w-AlN, silicon–oxygen complex (Si(Al)–O(N)), charge +1, spin 1/2, about Cs symmetry, nucleus: Al with 4 N at 1.87 to 1.92 Å, 3.02 Å from the atom with the most spin, mean of 2 alike by DD-PBE0 on HSE06 geometries (remark: this charge is never the stable one) -> ²⁷Al CQ 4.20 MHz, N↑ − N↓ in the atom's Voronoi cell 0.013 electrons